DFT results

ordered Hf2Fe2IrRhAl0.5In1.5 (space group Fmm2)
functional: PET-OMat-S (machine-learned potential)
shear modulus (Hill average): 84.43 GPa
Young's modulus (Hill average): 217.4 GPa
highest zone-centre vibration of the computed cell: 287.7 cm⁻¹
energy of mixing from Hf2Fe2IrRhAl2 and Hf2Fe2IrRhIn2 in the P-4m2 structure: 3.219 meV/atom
Poisson's ratio (Hill average): 0.287
longitudinal speed of sound in a polycrystal: 4.759 km/s

NaNbRhIn (space group F-43m)
functional: DFT (PBEsol)
shear modulus (Hill average): 55.73 GPa
Young's modulus (Hill average): 146.7 GPa
elastic constant C11: 184.0 GPa
elastic constant C12: 107.4 GPa
elastic constant C44: 71.71 GPa
Poisson's ratio (Hill average): 0.316

Ba4Mg3Ag (space group P4/mmm)
functional: MACE-MPA-0 (machine-learned potential)
shear modulus (Hill average): 11.90 GPa
Young's modulus (Hill average): 29.14 GPa
elastic constant C11: 29.58 GPa
elastic constant C12: 11.55 GPa
elastic constant C13: 12.60 GPa
elastic constant C33: 26.07 GPa

Al4P2BiAs (space group I-4)
functional: hybrid DFT (HSE06)
shear modulus (Hill average): 42.42 GPa
Young's modulus (Hill average): 106.6 GPa
energy of mixing from Al2PBi and Al2PAs in the I-42d structure: 24.12 meV/atom
Poisson's ratio (Hill average): 0.256
longitudinal speed of sound in a polycrystal: 5.674 km/s
transverse speed of sound in a polycrystal: 3.249 km/s

AcLaTl2Se4 (space group P2/m)
functional: SevenNet-l3i5 (machine-learned potential)
shear modulus (Hill average): 14.37 GPa
Young's modulus (Hill average): 37.21 GPa
Poisson's ratio (Hill average): 0.295
longitudinal speed of sound in a polycrystal: 2.726 km/s
transverse speed of sound in a polycrystal: 1.470 km/s
elastic Debye temperature: 150.7 K

Au2Ga2Sb (space group P6_3/mmc)
functional: PET-OMat-S (machine-learned potential)
shear modulus (Hill average): 16.36 GPa
Young's modulus (Hill average): 45.72 GPa
elastic constant C11: 95.47 GPa
elastic constant C12: 64.61 GPa
elastic constant C13: 62.24 GPa
elastic constant C33: 97.35 GPa

PtNi4Cu4 (space group I4/mmm)
functional: DFT (r2SCAN)
shear modulus (Hill average): 74.35 GPa
Young's modulus (Hill average): 198.8 GPa
elastic constant C11: 321.5 GPa
elastic constant C12: 109.7 GPa
elastic constant C13: 178.0 GPa
elastic constant C33: 256.4 GPa

Zr3TiNi4Ge4 (space group P-43m)
functional: MACE-MPA-0+D3(BJ) (machine-learned potential)
shear modulus (Hill average): 76.29 GPa
Young's modulus (Hill average): 196.8 GPa
highest zone-centre vibration of the computed cell: 277.0 cm⁻¹
energy of mixing from TiNiGe and ZrNiGe in the F-43m structure: 6.210 meV/atom
Poisson's ratio (Hill average): 0.290
longitudinal speed of sound in a polycrystal: 5.946 km/s

Cu8Ni4InSn3 (space group I4mm)
functional: PET-OMat-S (machine-learned potential)
shear modulus (Hill average): 35.76 GPa
Young's modulus (Hill average): 98.09 GPa
highest zone-centre vibration of the computed cell: 225.8 cm⁻¹
energy of mixing from Cu2NiSn and Cu2NiIn in the P4/nmm structure: -1.275 meV/atom
Poisson's ratio (Hill average): 0.371
longitudinal speed of sound in a polycrystal: 4.385 km/s

CsPbInCl6 (space group P312)
functional: DFT (PBEsol)
shear modulus (Hill average): 3.86 GPa
Young's modulus (Hill average): 10.53 GPa
elastic constant C11: 23.75 GPa
elastic constant C12: 17.06 GPa

Mg3Au2InGe3 (space group Cm)
functional: MACE-MPA-0 (machine-learned potential)
shear modulus (Hill average): 11.29 GPa
Young's modulus (Hill average): 31.77 GPa
highest zone-centre vibration of the computed cell: 228.5 cm⁻¹
Poisson's ratio (Hill average): 0.407
longitudinal speed of sound in a polycrystal: 3.181 km/s
transverse speed of sound in a polycrystal: 1.262 km/s

ScAuZnAl (space group F-43m)
functional: PET-MAD-S 1.6 (machine-learned potential)
shear modulus (Hill average): 27.46 GPa
Young's modulus (Hill average): 75.24 GPa
elastic constant C11: 121.0 GPa
elastic constant C12: 84.53 GPa
elastic constant C44: 36.13 GPa
Poisson's ratio (Hill average): 0.370

BaSrNiF6 (space group P3m1)
functional: DFT (r2SCAN)
shear modulus (Hill average): 36.17 GPa
Young's modulus (Hill average): 95.03 GPa
largest spin moment on one atom: 1.742 μB
Poisson's ratio (Hill average): 0.314
longitudinal speed of sound in a polycrystal: 4.950 km/s
transverse speed of sound in a polycrystal: 2.579 km/s

TaV2Fe3 (space group P4/mmm)
functional: PET-OMat-S (machine-learned potential)
shear modulus (Hill average): 88.50 GPa
Young's modulus (Hill average): 233.2 GPa
elastic constant C11: 362.1 GPa
elastic constant C12: 134.0 GPa
elastic constant C13: 138.0 GPa
elastic constant C33: 373.7 GPa

Pt4Ag (space group I4/m)
functional: MACE-MPA-0 (machine-learned potential)
shear modulus (Hill average): 51.34 GPa
Young's modulus (Hill average): 141.8 GPa
elastic constant C11: 256.6 GPa
elastic constant C12: 163.6 GPa
elastic constant C13: 175.4 GPa
elastic constant C33: 238.0 GPa

MgCuP (space group P6_3/mmc)
functional: PET-MAD-S 1.6 (machine-learned potential)
shear modulus (Hill average): 24.28 GPa
Young's modulus (Hill average): 66.74 GPa
elastic constant C11: 189.2 GPa
elastic constant C12: 116.4 GPa
elastic constant C13: 34.63 GPa
elastic constant C33: 112.1 GPa